Formula; Space group; Case; Functional; Remark; Result; experiment
Ti2IrNiCu2Al2; No. 115; -; r2SCAN; -; "lattice constant a 4.231 Å; lattice constant c 6.002 Å"; -
VCo7; Fm-3m; Ta substituting for V, 1 in 4; r²SCAN+rVV10; doubtful; "density of states within about 0.4 eV of the Fermi level 0.795 states/eV per atom; spin polarisation near the Fermi level -70.00 %; net spin moment of the cell 38.26 μB; largest spin moment on one atom 2.068 μB"; -
La2Ir3PdAl4; No. 115; Cd on the Pd site (CdPd), 1 out of 4; r²SCAN+SOC; doubtful: it includes the strain energy of another functional's geometry; substitution energy 2.0 eV; -
Sb3Se4; C2/m; sheet, 1 layer; BEEF-vdW; -; density of states within about 0.2 eV of the Fermi level 0.233 states/eV per atom; -
Sr2GeO4(0 1 0) surface; No. 70; 10.4 Å thick film; r2SCAN; -; calculated band gap 3.3 eV; -
Ti2VSi3(0 1 0) surface; No. 38; 9.3 Å thick film; BLYP; -; density of states within about 0.2 eV of the Fermi level 0.800 states/eV per atom; -
NbSe2; P63/mmc; -; r²SCAN+D3(BJ); -; "lattice constant a 3.470 Å; lattice constant c 25.00 Å"; a = 3.44, c = 25.24 Å (4H, phase reported at Nb excess x 0.05-0.17)
CaCu4As2; P42/mnm; -; PBEsol; -; density of states within about 0.4 eV of the Fermi level 0.234 states/eV per atom; -
NaLiPb2S3; No. 8; -; PBEsol; doubtful: the cell and its end members may not have kept one structure; energy of mixing from Na2Pb2S3 and Li2Pb2S3 in the C2/m structure 19.36 meV/atom; -
Rb2Cu2Mn2Te3S; No. 5; -; HSE06; not the ground state; "largest spin moment on one atom 4.436 μB; energy of mixing from RbCuMnTe2 and RbCuMnS2 in the I-4m2 structure 14.57 meV/atom"; -
Cs2PbGeSb2; No. 8; -; HSE06; -; "density 5.461 g/cm³; mean distance to the nearest neighbour 3.131 Å; lattice constant a 29.14 Å; lattice constant b 4.439 Å; lattice constant c 7.683 Å; β of the conventional cell 105.0 °"; -
La6NbO12; No. 148; Se on the O site (SeO) (next to 4 La), dopant: Se, 8.33%; r2SCAN; -; density of states within about 0.4 eV of the Fermi level 0.206 states/eV per atom; -
MgHf2Zr(1 1 0) surface; No. 99; 10.9 Å thick film; PBEsol; -; density of states within about 0.2 eV of the Fermi level 1.176 states/eV per atom; -
CaAg2In(10-10) surface; No. 194; 8.2 Å thick film; SevenNet-l3i5 (machine-learned potential); -; surface energy 0.7 J/m²; -
AuInTe2; I-42m; (001) surface, 20.7 Å film; LDA; doubtful: the cell may not be fully relaxed; electron affinity 4.7 eV; -
L21 TiCo2Sn(1 1 0) surface; -; 6.4 Å thick film; PET-OMat-S (machine-learned potential); -; surface energy 1.6 J/m²; -
Fe3Pt2Ni; No. 12; -; PET-OMat-S (machine-learned potential); without LO-TO splitting; highest zone-center phonon frequency 263 cm⁻¹; -
PtPb2; I4/mcm; -; r2SCAN; -; density of states within about 0.2 eV of the Fermi level 0.486 states/eV per atom; -
AuSnBi2; Pmmn; (100) surface, 5.9 Å film; r2SCAN; doubtful; density of states within about 0.2 eV of the Fermi level 0.486 states/eV per atom; -
TiNb3Co4Si4; No. 6; -; PBEsol; -; volume 15 Å³ per atom; -
Na2MgAlF7 weberite; -; -; optPBE-vdW; -; "calculated widest gap near the Fermi level 6.907 eV; calculated gap between filled and empty levels 6.907 eV"; -
WMoCr(1 0 0) surface; No. 129; 6.1 Å thick film; PBEsol; -; work function 4.1 eV; -
Ti3Cu3O; No. 227; C on the O site (CO), 1 out of 4; r2SCAN; -; substitution energy 3.4 eV; -
SrAc2S2H4; I4/mmm; (100) surface, 8.3 Å film; vdW-DF-cx; doubtful: it includes the strain energy of another functional's geometry; surface energy 1.0 J/m²; -